Computed values

formula; space group; case; method; remark; result; measured
Al4RuNbTi2; Pmmm; neutral hydrogen interstitial (H_i), relative to the pure elements, supercell of 32 atoms; r2SCAN-L; doubtful: it includes the strain energy of another functional's geometry; formation energy 0.17 eV; -
InBa3O; R-3m; -; r2SCAN+SOC; -; mean density of states in a window of roughly ±0.4 eV centred on EF 0.741 states/eV per atom; -
Zn4RuSc2; P4/nmm; copper at the zinc position (Cu_Zn), substituted fraction x = 1/16; SevenNet-0 (machine-learned potential); -; energy of substitution 0.17 eV; -
Ru4Cs2As3P; Amm2; -; DFT-PBEsol; -; "mean density of states in a window of roughly ±0.4 eV centred on EF 0.654 states/eV per atom; frequency of the highest optical mode at Γ in the computed cell 391.8 cm⁻¹; mixing enthalpy with respect to I4/mmm CsRu2As2 and I4/mmm CsRu2P2 -0.976 meV/atom"; -
InCu10La; Pmmm; neutral copper vacancy (V_Cu) (site 3 of 5), supercell size: 24 atoms; r2SCAN+SOC; -; mean density of states in a window of roughly ±0.4 eV centred on EF 0.391 states/eV per atom; -
ReK2RbO4; I-4; -; DFT-r2SCAN; -; cell volume per atom 19.3 Å³/atom; -
TiHfSi2O8; Immm; neutral silicon-on-titanium antisite defect (Si_Ti), supercell size: 48 atoms; LC-ωPBE; -; "computed maximum gap around the Fermi energy 8.726 eV; computed E_LUMO − E_HOMO 8.726 eV"; -
Mg2C3; Pnnm; -; N12; -; "computed maximum gap around the Fermi energy 1.678 eV; computed E_LUMO − E_HOMO 1.678 eV"; -
Ta2MnF12; P-1; isolated sheet, thickness 1 layer; r2SCAN+rVV10; -; "average distance from each atom to its closest neighbor 1.915 Å; height difference Δz between the highest and lowest atoms 7.559 Å; lattice constant a 4.977 Å; b-axis length 5.469 Å"; -
Nb3HfC2N2; Cm; -; optB88-vdW; -; mean density of states in a window of roughly ±0.2 eV centred on EF 0.380 states/eV per atom; -
CaCu2Al; P63/mmc; (10-10) surface, 7.3 Å film; DFT-HSE06; -; workfunction 3.05 eV; -
D03 triiron silicide; -; tantalum at the iron position (Ta_Fe) (next to 4 Fe and 4 Si), substituted fraction x = 1/24; DFT-HSE06; -; "mean density of states in a window of roughly ±0.4 eV centred on EF 0.332 states/eV per atom; spin polarization near EF -16.34 %; total magnetic moment per cell 58.51 Bohr magnetons; maximum local spin moment 3.189 Bohr magnetons"; -
GaMnGe; P4/nmm; -; DFT-r2SCAN; -; "mean density of states in a window of roughly ±0.4 eV centred on EF 0.421 states/eV per atom; spin polarization near EF 23.22 %; maximum local spin moment 2.662 Bohr magnetons"; ordered moment = 1.66 μB (Cu2Sb type, for Mn, M(I) site)
SnCu2MgTe4; P-42m; iodine at the tellurium position (I_Te), substituted fraction x = 1/16; r2SCAN+SOC; doubtful: it includes the strain energy of another functional's geometry; energy of substitution 0.10 eV; -
rutile-type silica; -; phosphorus at the silicon position (P_Si), substituted fraction x = 1/8; TASK; -; "total magnetic moment per cell 1 Bohr magnetons; maximum local spin moment 0.425 Bohr magnetons"; -
magnesium telluride; R-3m; neutral helium interstitial (He_i), supercell size: 28 atoms; HSE06+D3(BJ); -; "computed maximum gap around the Fermi energy 2.896 eV; computed E_LUMO − E_HOMO 2.896 eV"; undoped MgTe (zincblende, F-43m): band gap = 3.4 eV (direct, low temperature)
HgCd4SSe4; Imm2; (100) facet, film thickness 8.6 Å; vdW-DF2; doubtful: it includes the strain energy of another functional's geometry; specific surface energy 0.33 J/m²; -
Ca3Pd2; P4/mbm; neutral N interstitial, 30-atom cell; DFT-r2SCAN; -; maximum atomic displacement in the host lattice 0.423 Å; -
Fe6CoPd5; Immm; (001) surface, 16.8 Å film; DFT-r2SCAN; -; specific surface energy 1.83 J/m²; -
HgCd2SSe2; Cmc2_1; (010) facet, film thickness 3.7 Å; TASK; -; IP 5.65 eV; -
Pb8S4Se3Te; P-1; -; optB88-vdW; -; "computed maximum gap around the Fermi energy 0.479 eV; computed E_LUMO − E_HOMO 0.479 eV"; -
La6AuAg2; P-3m1; (10-11) surface, 8.5 Å film; DFT-HSE06; -; mean density of states in a window of roughly ±0.2 eV centred on EF 0.880 states/eV per atom; -
BiZrHfSb; P-3m1; (11-20) facet, film thickness 6.2 Å; DFT-HSE06; doubtful: it includes the strain energy of another functional's geometry; specific surface energy 1.17 J/m²; -
ZnCd5S5Se; R3; tellurium at the sulfur position (Te_S) (site 3 of 3), substituted fraction x = 1/10; DFT (LDA); doubtful: it includes the strain energy of another functional's geometry; energy of substitution 1.00 eV; -
IrPdSi2; P21/m; -; DFT-HSE06; doubtful: it includes the strain energy of another functional's geometry; formation energy from the elements -0.80 eV atom⁻¹; -
SrZnC2N4; P21/m; -; DFT-r2SCAN; -; "lattice constant a 3.602 Å; b-axis length 6.367 Å; lattice parameter c 10.14 Å"; -
Pd7Mo; Fmmm; zinc at the palladium position (Zn_Pd) (next to 2 Mo and 10 Pd), substituted fraction x = 1/28; DFT-r2SCAN; -; "lattice constant a 5.517 Å; b-axis length 5.518 Å; lattice parameter c 15.62 Å; average nearest-neighbor distance at the 12-coordinate dopant site 2.745 Å; per-atom volume change ΔV/V0 -0.230 %"; -
orthorhombic calcium zirconate; -; gold at the zirconium position (Au_Zr), substituted fraction x = 1/8; DFT-HSE06; doubtful: two programs disagree under PBEsol; energy of substitution 12.40 eV; -
BaSrPt; F-43m; Al substituting for Pt, 1 in 8; r2SCAN+rVV10; doubtful; energy of substitution 2.40 eV; -
MoNbN2; P6_3/mmc; -; DFT-r2SCAN; -; "lattice constant a 2.904 Å; lattice parameter c 11.44 Å"; -
Tl3Fr2I5; C2/m; -; HSEsol; -; computed Eg^dir 3.564 eV; -
NbTa2Hf3C6; P3m1; vanadium at the tantalum position (site 1 of 2), substituted fraction x = 1/6; OFR2; -; mean density of states in a window of roughly ±0.4 eV centred on EF 0.268 states/eV per atom; -